First-principles data

Cu3Se3TeV (R3m, no. 160) / DFT-PBEsol / me* 1.43 m_0
MoPd8 (I4/mmm) / PET-OMat-S (machine-learned potential) / incompressibility 181 GPa
F6K2MgZn (Fm-3m, no. 225) / r2SCAN+D4 / average volume per atom 12.8 A^3/atom
C4GeSn (P3m1, no. 156) / DFT-PBEsol / average volume per atom 10.8 A^3/atom
Mo6Ta4TiZr (C2/m, no. 12), at 2.5 GPa / PET-OMat-S (machine-learned potential) / softest optical mode frequency at q = 0 (negative if unstable) 104.3 1/cm
As2NbSn2Ti (P4mm, no. 99) / SevenNet-0 (machine-learned potential) / polycrystalline shear modulus in the Voigt-Reuss-Hill approximation 36.06 GPa / Young's modulus (Voigt–Reuss–Hill average) 97.70 GPa / C11 146.6 GPa / C12 121.2 GPa / C13 63.57 GPa / C33 219.6 GPa
MgRh2Al (P4/mmm) / DFT-PBEsol / average volume per atom 13.7 A^3/atom
AgGeS4Sc (I-4, no. 82), cell parameters taken from AgAlGeS4 / PET-OMAD-S (machine-learned potential) / softest optical mode frequency at q = 0 (negative if unstable) 46.93 1/cm
Cd2GeSiSr2 (P4mm, no. 99) / DFT-PBEsol (remark: without LO-TO splitting) / highest Γ-point phonon frequency 221 1/cm
MgO3Si (C2/m, no. 12), +1.6% (001) biaxial strain / DFT-r2SCAN / lattice parameter along the a axis 12.70 Å / b 2.938 Å / lattice constant c 5.562 Å / theoretical density 3.268 g/cc / average nearest-neighbour interatomic distance 1.702 Å / minimum first-shell coordination distance d_min of O 1.593 Å; vs experimental value: unstrained MgO3Si (enstatite, Pbca): density 3.25 g/cm³
NaGaO2 (R-3m), +2% biaxial strain in the (0001) plane / PET-OMat-S (machine-learned potential) / E(ε) − E(0) 8.201 meV per atom / mean biaxial stress (tension positive) 5.990 GPa
MoTe6V2 (C2/m, no. 12), -0.75% [010] uniaxial strain / SOGGA / theoretical band gap 0.00 eV
Al2N4ScY (R3m, no. 160), (10-10) in-plane biaxial strain of -2.4%, no out-of-plane cell relaxation / DFT-r2SCAN / average nearest-neighbour interatomic distance 2.125 Å / minimum first-shell coordination distance d_min of Al 2.060 Å / longest Al–neighbour distance in the first coordination sphere 2.136 Å
CdMg5Se3Te3 (Pmm2, no. 25) / DFT-PBEsol / average volume per atom 23.3 A^3/atom
CdNaP (P-6m2, no. 187) / DFT-r2SCAN / theoretical density 3.799 g/cc / average nearest-neighbour interatomic distance 2.782 Å / lattice parameter along the a axis 4.319 Å / lattice constant c 4.502 Å / average distance from the Na site to its 12 nearest neighbors 3.359 Å
Ag3BiMg2O6 (C2/m, no. 12) / DFT (LDA) / average volume per atom 13.2 A^3/atom
Ag5Pt2 (C2/m, no. 12) / OFR2 / theoretical band gap 0.00 eV
CdMg3Se3Te (R3m, no. 160) / DFT-PBEsol / total (electronic + ionic) dielectric constant 8.3
Zn2PN3 (Cmc21), +1% biaxial strain in the (010) plane / DFT-PBEsol / E(ε) − E(0) 2.321 meV per atom / mean biaxial stress (tension positive) 3.557 GPa
MgZnHfO4 (Imma) / DFT-r2SCAN (remark: doubtful: two programs disagree under PBEsol) / mean κ_lat (T = 300 K) 12.07 W/m·K / direction-averaged lattice contribution to the thermal conductivity at 300 K with every element isotopically pure 12.21 W/m·K
Ta3Mo3Al2C4 (P3m1) / MS1 / DOS within ~0.4 eV of EF 0.555 states/eV per atom
Mg2CdZnO4 (P-42m) / PBEsol+U (remark: without LO-TO splitting) / highest Γ-point phonon frequency 519 1/cm
AlAs2In3Sb2 (Cmm2, no. 35), under uniaxial strain of +1% in the [010] direction, other dimensions fixed / SevenNet-l3i5 (machine-learned potential) (remark: without LO-TO splitting) / highest Γ-point phonon frequency 305 1/cm
InLi2Ru (F-43m, no. 216) / SevenNet-l3i5 (machine-learned potential) / polycrystalline shear modulus in the Voigt-Reuss-Hill approximation 19.41 GPa / Young's modulus (Voigt–Reuss–Hill average) 54.09 GPa / C11 94.99 GPa / C12 78.89 GPa / C44 34.51 GPa / Poisson's ratio (Hill) 0.393